## LaMg5P4 (P-3m1, trigonal)
r²SCAN results
C_abs/V of a small sphere in water (400–700 nm): 3.9 μm²/μm³
C_abs/V of a small sphere in water (700–1350 nm): 6.6 μm²/μm³

## Hf2Ir5Ga (Pbam, orthorhombic)
r²SCAN results
C_abs/V of a small sphere in water (400–700 nm): 7.5 μm²/μm³
C_abs/V of a small sphere in water (700–1350 nm): 3.9 μm²/μm³

## TiNb2Ga (P4/mmm, tetragonal)
r²SCAN results
C_abs/V of a small sphere in water (400–700 nm): 11 μm²/μm³
C_abs/V of a small sphere in water (700–1350 nm): 4.0 μm²/μm³

## Sc2Pd2Si3 (Cmcm)
r²SCAN results
C_abs/V of a small sphere in water (400–700 nm): 14 μm²/μm³
C_abs/V of a small sphere in water (700–1350 nm): 5.1 μm²/μm³

## GaGe2Bi (I-42d, tetragonal)
r2SCAN+rVV10 results
C_abs/V of a small sphere in water (400–700 nm): 9.0 μm²/μm³
C_abs/V of a small sphere in water (700–1350 nm): 4.4 μm²/μm³

## Nb4InC2P (P-6m2)
r²SCAN results
C_abs/V of a small sphere in water (400–700 nm): 11 μm²/μm³
C_abs/V of a small sphere in water (700–1350 nm): 6.0 μm²/μm³

## MoFe2 (Fd-3m)
r²SCAN results
C_abs/V of a small sphere in water (400–700 nm): 9.5 μm²/μm³
C_abs/V of a small sphere in water (700–1350 nm): 3.7 μm²/μm³

## Li2Mg2NiPtIn2 (P-4m2, tetragonal)
r²SCAN results
C_abs/V of a small sphere in water (400–700 nm): 30 μm²/μm³
C_abs/V of a small sphere in water (700–1350 nm): 4.7 μm²/μm³

## Sc2NSe (R-3m, rhombohedral)
r²SCAN results
C_abs/V of a small sphere in water (400–700 nm): 14 μm²/μm³
C_abs/V of a small sphere in water (700–1350 nm): 12 μm²/μm³

## Ca4PdIn (C2/c, monoclinic)
r²SCAN results
C_abs/V of a small sphere in water (400–700 nm): 44 μm²/μm³
C_abs/V of a small sphere in water (700–1350 nm): 6.0 μm²/μm³

## Hf5Al (Cmmm, orthorhombic)
r²SCAN results
C_abs/V of a small sphere in water (400–700 nm): 16 μm²/μm³
C_abs/V of a small sphere in water (700–1350 nm): 4.1 μm²/μm³

## SrPt3Ge (P4/nmm, tetragonal)
r²SCAN results
C_abs/V of a small sphere in water (400–700 nm): 17 μm²/μm³
C_abs/V of a small sphere in water (700–1350 nm): 3.9 μm²/μm³

## RhPd3B2 (C2/m, monoclinic)
r²SCAN results
C_abs/V of a small sphere in water (400–700 nm): 18 μm²/μm³
C_abs/V of a small sphere in water (700–1350 nm): 5.6 μm²/μm³

## Hf3RuN (Cmcm, orthorhombic)
r²SCAN results
C_abs/V of a small sphere in water (400–700 nm): 14 μm²/μm³
C_abs/V of a small sphere in water (700–1350 nm): 5.2 μm²/μm³

## YCo2Ga2B (P4/mmm, tetragonal)
r²SCAN results
C_abs/V of a small sphere in water (400–700 nm): 15 μm²/μm³
C_abs/V of a small sphere in water (700–1350 nm): 7.9 μm²/μm³

## La4Zn3Sn (R-3m, rhombohedral)
r²SCAN results
C_abs/V of a small sphere in water (400–700 nm): 18 μm²/μm³
C_abs/V of a small sphere in water (700–1350 nm): 4.8 μm²/μm³